First-principles data

formula; case; method; remark; enthalpy of reaction at 298 K [eV]
reaction MoCp(CO)2(NO)(g) + 3/4 chd(g) → Mo(s) + 3/4 C6H6(g) + CpH(g) + 3/2 CO2(g) + 1/2 HCN(g) + 1/4 N2(g); chd: 1,3-cyclohexadiene; CCSD(T) with measured sublimation enthalpies; -; -1.95
the reaction Ru(tmm)(CO)3(g) + 2 O3(g) → Ru(s) + 2 CO2(g) + 5 CO(g) + 3 H2(g); tmm: trimethylenemethane; ωB97M(2) with measured sublimation enthalpies; the same calculation in ωB97M-V missed its lab check; -12.89